{"formula": "Sc2Se2Te", "sg": "R3m, No. 160", "case": "-1% (0001) biaxial strain", "xc": "GW (G0W0 from PBEsol)", "computed band gap [eV]": 0.77}
{"formula": "ordered PbHf0.5Ti0.5O3", "sg": "P4/mmm, No. 123", "xc": "DFT (PBEsol)", "remark": "without LO-TO splitting", "top optical phonon [cm⁻¹]": 751}
{"formula": "Ni3Au", "sg": "Pm-3m, No. 221", "xc": "DFT (PBEsol)", "net moment [μB per atom]": 0.40, "experiment": "Ni0.75Au0.25 (alloy, Fm-3m): saturation moment per atom = 0.32 μB (quenched solid solution, from saturation magnetisation extrapolated to 0 K)"}
{"formula": "ordered GeHf0.5Ti0.5O3", "sg": "Fm-3m, No. 225", "case": "in the Sn2HfTiO6 lattice", "xc": "r2SCAN meta-GGA", "mean electron mass [electron masses]": 0.30}